DFT results

compound & symmetry & case & method & result \\
\hline
Zr$_8$N$_7$ & C2/m & - & r2SCAN & volume 12.9 Å³ per atom \\
MoPt3Sb12 & R-3 & - & r²SCAN+rVV10 & volume 26.1 Å³ per atom \\
Mn$_2$Co$_4$AlSn(11-26) slab & R-3m & - & r2SCAN & work function 4.14 eV \\
In$_3$AsSe$_6$ & P-1 & - & r²SCAN+rVV10 & lattice thermal conductivity along a at 300 K by the Boltzmann equation in r2SCAN 1.33 W/(m K); lattice thermal conductivity along b at 300 K by the Boltzmann equation in r2SCAN 0.87 W/(m K); lattice thermal conductivity along c at 300 K by the Boltzmann equation in r2SCAN 0.63 W/(m K); free path beyond which half of the heat is carried at 300 K by the Boltzmann equation in r2SCAN 11.3 nm; mean lattice thermal conductivity with one isotope of each element at 300 K by the Boltzmann equation in r2SCAN 0.91 W/(m K); share of the heat-carrying phonons' scattering that is by four-phonon collisions at 300 K by the Boltzmann equation in r2SCAN 9.3 % \\
SiPO$_3$N & P1 & - & HSE06 & computed band gap 6.98 eV \\
ordered MoTe$_{1.5}$Se$_{0.5}$(0001) slab & P6$_3$/mmc & - & r²SCAN+rVV10 & ionization energy 5.11 eV \\
Te$_8$S(111) slab & C2 & - & r²SCAN+rVV10 & surface energy 0.32 J/m² \\
Co4Sn3Sb6S3 & R-3 & temperature: 300 & Boltzmann equation in r²SCAN & mean lattice thermal conductivity in r2SCAN at 300 K 1.67 W/(m K); lattice thermal conductivity in its worst direction at 300 K by the Boltzmann equation in r2SCAN 1.52 W/(m K); ratio of the best direction's lattice thermal conductivity to the worst's at 300 K by the Boltzmann equation in r2SCAN 1.29; mean width of the phonons, as a share of their frequency, in r2SCAN at 300 K 1.5 %; share of the lattice thermal conductivity that is tunnelling between modes at 300 K by the Boltzmann equation in r2SCAN 11.76 % \\
Y$_3$Zn$_2$N$_4$ & R-3m & spin-orbit: if heavy & r2SCAN & resistivity at 300 K of a square wire 8 nm wide in r2SCAN, with any correction for spin-orbit coupling 29.4 μΩ cm \\
CoMn$_2$O$_3$ & Cmc2$_1$ & - & r²SCAN+U & largest atomic moment 4.01 μB; magnetisation 0.00 T; lead of parallel spins over the best other order -121.1 meV per magnetic atom \\
Zr3RuRhPtIn3 & P-6 & - & LDA & formation energy -0.67 eV per atom \\
AgBiTi$_2$O$_6$ & R3 & - & r2SCAN & magnetic moment 0.00 μB per atom \\
CaAl$_2$Ge$_2$As$_4$ & P-3m1 & - & HSE06 & formation energy -0.46 eV per atom \\
Cs$_3$KGe & I-43m & - & r2SCAN & shear modulus 1 GPa; Young's modulus 3 GPa \\
infinite-layer SrFeO$_2$ & - & temperature: 300 & Boltzmann equation in r²SCAN+U & mean width of the phonons, as a share of their frequency, in r2SCAN+U at 300 K 3.0 %; share of the lattice thermal conductivity that is tunnelling between modes at 300 K by the Boltzmann equation in r2SCAN+U 3.59 % \\
CaTi$_4$O$_8$ & P-1 & - & r²SCAN+DMFT at 600 K with no U on the anions & photon energy at which an insulator's absorption reaches 5 per μm by DMFT 1.7 eV; solar absorptance of an insulator's 200 nm film by DMFT 41 %; absorption coefficient at 633 nm by DMFT 5.2 per μm; reflectance at 633 nm by DMFT 11 % \\
Hf2AsN2 & R-3m & - & Meep, on r²SCAN & wire-grid extinction ratio at 193 nm 21.2 dB; wire-grid transmittance at 193 nm 29 % \\
beryllium polonide & P6$_3$mc & - & r2SCAN & bulk modulus 50 GPa \\
Ba$_4$Pd$_3$Si$_{16}$As$_4$ & P-43n & - & Meep, on r²SCAN with the gap of HSE06 & wire-grid extinction ratio at 365 nm 37.5 dB; wire-grid transmittance at 365 nm 63 % \\
WIrGa & F-43m & - & r2SCAN & magnetic moment 0.00 μB per atom \\
Ba$_2$ZrTiO$_6$ & Fm-3m & - & r2SCAN & formation energy -3.50 eV per atom \\
Mg$_2$Hf$_3$O$_8$ & P4$_3$32 & - & r²SCAN0 & static dielectric constant 10.4 \\
VMo$_2$C$_2$ & R-3m & - & r2SCAN & spread of the superconducting gap over the Fermi surface in r2SCAN, with any correction for spin-orbit coupling 50 %; London penetration depth without defects in r2SCAN, with any correction for spin-orbit coupling 50 nm; coherence length without defects in r2SCAN, with any correction for spin-orbit coupling 59 nm; product of λ and the phonons' mean square energy in r2SCAN, with any correction for spin-orbit coupling 862 meV²; logarithmic mean energy of the phonons that couple in r2SCAN, with any correction for spin-orbit coupling 25.3 meV \\
TiNb$_6$V$_4$O$_{14}$ & C2/c & gap: HSE06, wavelength: 589, thickness: 500 & r²SCAN+U with independent particles and HSE06's gap, where absorption reaches 1 per μm & photon energy at which absorption reaches 1 per μm 1.94 eV \\
ZrSnS(211) slab & P4/nmm & - & r²SCAN+rVV10 & work function 4.31 eV \\
Hf$_2$CO & P4/mmm & - & r2SCAN & magnetic moment 0.00 μB per atom \\
MoO3 & Pc & temperature: 900, bands: hse06, carriers: electrons, doping: 19 & strained cells' stresses (r²SCAN) & longitudinal modulus, as AMSET was given it 77 GPa \\
LuSnSe & P4/nmm & - & r²SCAN, from the optical spectrum & plasma energy of the free electrons 5.27 eV \\
beta-gallium(II) sulfide & P6$_3$/mmc & - & PBEsol, with HSE06's band energies & acoustic phonons' share of the holes' resistance, to the nearest 5% 10 %; momentum relaxation time of holes 19 fs; hole mobility along c, where the crystal is tetragonal, trigonal or hexagonal 130 cm²/(V s); hole mobility from full matrix elements, along the best axis 130 cm²/(V s); size of the Seebeck coefficient with 10¹⁸ holes per cm³, by that model 460 μV/K; holes' density-of-states mass on HSE06's bands 1.20 mₑ \\
HgIn & Pm-3m & - & PBEsol & magnetic moment 0.00 μB per atom \\
Ca$_2$SiO$_3$(CN$_2$) & P-62m & (10-10) slab & r2SCAN & ionization energy 4.96 eV \\
SrLaCuS$_3$ & Pnma & - & Boltzmann equation in r²SCAN & share of the lattice thermal conductivity that is tunnelling between modes at 300 K by the Boltzmann equation in r2SCAN 9.88 %; ratio of the best direction's lattice thermal conductivity to the worst's at 300 K by the Boltzmann equation in r2SCAN 1.39; lattice thermal conductivity in its worst direction at 300 K by the Boltzmann equation in r2SCAN 2.01 W/(m K); mean width of the phonons, as a share of their frequency, at 300 K by the Boltzmann equation in r2SCAN 2.81 %; mean lattice thermal conductivity in r2SCAN at 300 K 2.32 W/(m K) \\